Simulation summary

With LDA, we obtain for As on the Bi site in Bi2O12S3 (No. 15) (substitution level 1/4) a theoretical widest DOS gap near the Fermi level E_F of 4.284 eV and a theoretical HOMO-LUMO gap of 4.284 eV. Calculations on La2Pt3InGa4 (P-4m2) with r2SCAN yield a lattice constant a of 4.348 Å and a c of 10.74 Å. Calculations on the (100) surface plane of AgMo6 (No. 69) (7.8 Å thick film) with HSE12s yield a DOS within ~0.2 eV of E_F of 0.742 states/eV per atom. Calculations on In2N5Sc2Y (No. 12) with r2SCAN yield a theoretical E_gap of 1.8 eV. Calculations on neutral Co on the Ir site in Co4IrZr (No. 216) (24-site supercell, all Δμ = 0 relative to the elemental phases) with r2SCAN yield an E_form of 1.0 eV. With PET-OMat-S (machine-learned potential), we obtain for BS2SeY4 (No. 65) an average volume per atom of 22 Å^3/atom. Calculations on a neutral Zn monovacancy in Pt2YZn (No. 123) (32-site supercell, all Δμ = 0 relative to the elemental phases) with PET-MAD-S 1.6 (machine-learned potential) yield an E_form of 1.1 eV. With PBEsol, we obtain for CoFe12NiPt2 (No. 139) an average volume per atom of 12 Å^3/atom.